DFT results

Formula; Space group; System; Theory; Result
rhombohedral molybdenum disulfide; -; gallium at the molybdenum position; HSE; "minimum Ga–S interatomic distance in charge state 0 2.43 Å; off-centre displacement of the Ga atom at charge 0 0.01 Å; minimum Ga–S interatomic distance in charge state -1 2.42 Å; off-centre displacement of the Ga atom at charge -1 0.01 Å; minimum Ga–S interatomic distance in charge state -2 2.39 Å; off-centre displacement of the Ga atom at charge -2 0.02 Å"
zincblende cadmium sulfide; F4̄3m; gallium at the cadmium position; DD-RSH-CAM; "minimum Ga–S interatomic distance in charge state +1 2.33 Å; off-centre displacement of the Ga atom at charge +1 0.01 Å"